First-principles data

When the gas-phase dissociative electron attachment e⁻ + Hf(NMe2)3(OH) → Hf(NMe2)2(OH) + NMe2⁻ is calculated with B2GP-PLYP-D3(BJ)//ωB97X-D3(BJ) (remark: not checked against measurements), the thermodynamic threshold energy at 0 K is 3.71 eV.
We ran r²SCAN-D4//ωB97X-D3(BJ) on electron-attachment-induced AsH3 loss from gas-phase InH2(AsH3) giving InH2⁻ (remark: not checked against measurements) and found that its thermodynamic threshold energy at 0 K is -1.01 eV.